Task: estimate the r2SCAN result for Ag diffusion along the coincidence interface of Cu(111) with bcc Ta(110) (14:10 surface unit cells, twist angle 10.2°, in-plane strain in Ta of 3.1% and -2.7%) (remark: this method missed its lab check; an idealized interface).
Answer: migration energy of the substitutional silver–copper vacancy complex along [-101] 1.11 eV and migration energy of the substitutional silver–copper vacancy complex along [1-21] 1.11 eV